Calculations on the band of the Hf-O stretch of OH bonded to Hf (mixed with the bend of OH bonded to Hf; the 2nd highest in wavenumber of 3 such; one mode per cell) at the reacting site before the step Hf-O-H* + TiCl4 → Hf-O-TiCl3* + HCl (earlier: HfCl4 binds at O-H and loses Cl as HCl, then H2O replaces the grafted group's Cl with OH, releasing HCl (three times)) on α-cristobalite SiO2(101) with 4.9 single silanols per nm² (1.6 nm² cell) with r²SCAN+rVV10 (remark: not checked against measurements; less sure, as it couples to atoms that were held) yield an infrared intensity per cell for polarization perpendicular to the surface of 0.7 km/mol.